Computed values

Within HSE06, Cd₅HgS₃Te₂Se (Cm) (remark: doubtful: it includes the strain energy of another functional's geometry) is found to have an energy of mixing from Cd5HgS3Te3 and Cd5HgS3Se3 in the Cm structure of -3.875 meV/atom.